Calculated properties

dielectric-dependent PBE0 predicts that the HfO2/InP insulator-semiconductor interface (remark: a learned potential made the glass; this method failed its lab check) has a calculated Eg (insulator) of 6.233 eV.

dielectric-dependent PBE0 gives the GaYO3/SiGe insulator-semiconductor interface (remark: a learned potential made the glass; this method failed its lab check) a calculated Eg (insulator) of 5.423 eV.

dielectric-dependent PBE0 gives amorphous Ta0.9La0.1O2.4 on monolayer MoS2 (remark: a learned potential made the glass; this method failed its lab check) a calculated Eg (insulator) of 5.572 eV.

dielectric-dependent PBE0 gives the SixGe1−xO2 (x = 0.7)/Si insulator-semiconductor interface (remark: a learned potential made the glass; this method failed its lab check) a calculated Eg (insulator) of 8.155 eV.

dielectric-dependent PBE0 predicts that amorphous Si0.9Zn0.1O1.9 on InGaP2 (remark: a learned potential made the glass; this method failed its lab check) has a calculated Eg (insulator) of 8.902 eV.

dielectric-dependent PBE0 gives the Ge0.6Sc0.4O1.8/GaN insulator-semiconductor interface (remark: a learned potential made the glass) a calculated Eg (insulator) of 6.108 eV.

dielectric-dependent PBE0 gives the Lu2O3/SiGe insulator-semiconductor interface (remark: a learned potential made the glass; this method failed its lab check) a calculated Eg (insulator) of 5.494 eV.

dielectric-dependent PBE0 gives the Zn0.6Dy0.4O0.87N0.22/Ge insulator-semiconductor interface (remark: a learned potential made the glass; this method failed its lab check; 4f levels left out) a calculated Eg (insulator) of 3.134 eV.

dielectric-dependent PBE0 gives the ZrxHf1−xO2 (x = 0.6)/1L-MoS2 insulator-semiconductor interface (remark: a learned potential made the glass; this method failed its lab check) a calculated Eg (insulator) of 5.633 eV.

dielectric-dependent PBE0 predicts that the Sc0.5Tb0.5O1.09N0.27/InP insulator-semiconductor interface (remark: a learned potential made the glass; this method failed its lab check; 4f levels left out) has a calculated Eg (insulator) of 4.072 eV.

dielectric-dependent PBE0 gives amorphous Y0.6Al0.4O1.5 on SiGe (remark: a learned potential made the glass; this method failed its lab check) a calculated Eg (insulator) of 6.204 eV.

dielectric-dependent PBE0 predicts that amorphous Lu2O3 on Si (remark: a learned potential made the glass; this method failed its lab check) has a calculated Eg (insulator) of 5.494 eV.

dielectric-dependent PBE0 gives the Hf0.9Nd0.1O1.95/4H-SiC insulator-semiconductor interface (remark: a learned potential made the glass; 4f levels left out) a calculated Eg (insulator) of 6.124 eV.

dielectric-dependent PBE0 gives the Nb0.5Ti0.5O1.37N0.59/GaN insulator-semiconductor interface (remark: a learned potential made the glass) a calculated Eg (insulator) of 3.056 eV.

dielectric-dependent PBE0 gives amorphous Si0.6Mg0.4O1.6 on 4H-SiC (remark: a learned potential made the glass) a calculated Eg (insulator) of 8.004 eV.

dielectric-dependent PBE0 gives the Ca2Ga2O5/Si insulator-semiconductor interface (remark: a learned potential made the glass; this method failed its lab check) a calculated Eg (insulator) of 5.321 eV.

dielectric-dependent PBE0 predicts that the Ca0.7Al0.3O0.84N0.21/GaN insulator-semiconductor interface (remark: a learned potential made the glass) has a calculated Eg (insulator) of 3.838 eV.

dielectric-dependent PBE0 predicts that amorphous Sr0.9Nb0.1O1.15 on GaP (remark: a learned potential made the glass; this method failed its lab check) has a calculated Eg (insulator) of 4.404 eV.

dielectric-dependent PBE0 gives the Ga0.6Ge0.4O1.24N0.31/GaN insulator-semiconductor interface (remark: a learned potential made the glass) a calculated Eg (insulator) of 4.256 eV.

dielectric-dependent PBE0 predicts that the Al0.5Si0.5N1.17/4H-SiC insulator-semiconductor interface (remark: a learned potential made the glass) has a calculated Eg (insulator) of 4.263 eV.

dielectric-dependent PBE0 gives amorphous Si0.8In0.2O1.16N0.5 on GaN (remark: a learned potential made the glass) a calculated Eg (insulator) of 5.260 eV.

dielectric-dependent PBE0 predicts that the Ga0.7Al0.3O0.91N0.39/4H-SiC insulator-semiconductor interface (remark: a learned potential made the glass) has a calculated Eg (insulator) of 4.031 eV.

dielectric-dependent PBE0 gives the Y0.9Hf0.1O1.55/Ge insulator-semiconductor interface (remark: a learned potential made the glass; this method failed its lab check) a calculated Eg (insulator) of 5.746 eV.

dielectric-dependent PBE0 predicts that the Hf0.5Mg0.5O0.91N0.39/InGaAs2 insulator-semiconductor interface (remark: a learned potential made the glass; this method failed its lab check) has a calculated Eg (insulator) of 4.358 eV.

dielectric-dependent PBE0 predicts that amorphous Si3N4 on GaN (remark: a learned potential made the glass) has a calculated Eg (insulator) of 4.655 eV.

dielectric-dependent PBE0 gives the La0.7Si0.3O1.65/1L-MoS2 insulator-semiconductor interface (remark: a learned potential made the glass; this method failed its lab check) a calculated Eg (insulator) of 6.031 eV.

dielectric-dependent PBE0 gives the SiO0.44N1.04/GaP insulator-semiconductor interface (remark: a learned potential made the glass; this method failed its lab check) a calculated Eg (insulator) of 5.788 eV.

dielectric-dependent PBE0 gives the ScO0.91N0.39/SiGe insulator-semiconductor interface (remark: a learned potential made the glass; this method failed its lab check) a calculated Eg (insulator) of 3.968 eV.

dielectric-dependent PBE0 gives the La0.8Zr0.2O1.6/Si3Ge insulator-semiconductor interface (remark: a learned potential made the glass; this method failed its lab check) a calculated Eg (insulator) of 5.475 eV.

dielectric-dependent PBE0 gives the Ta0.9Ge0.1O2.45/Si insulator-semiconductor interface (remark: a learned potential made the glass; this method failed its lab check) a calculated Eg (insulator) of 5.770 eV.

dielectric-dependent PBE0 predicts that the Mg0.8P0.2O1.3/InAs insulator-semiconductor interface (remark: a learned potential made the glass; this method failed its lab check) has a calculated Eg (insulator) of 6.872 eV.

dielectric-dependent PBE0 gives the Y2O3/GaAs insulator-semiconductor interface (remark: a learned potential made the glass; this method failed its lab check) a calculated Eg (insulator) of 5.464 eV.